{"formula": "TiMo", "sg": "Pm-3m, no. 221", "xc": "r2SCAN", "remark": "without LO-TO splitting", "top zone-centre optical mode [cm-1]": 247}
{"formula": "Cr3TiSi4", "sg": "R3, no. 146", "xc": "MACE-MPA-0 (machine-learned potential)", "remark": "without LO-TO splitting", "top zone-centre optical mode [cm-1]": 418}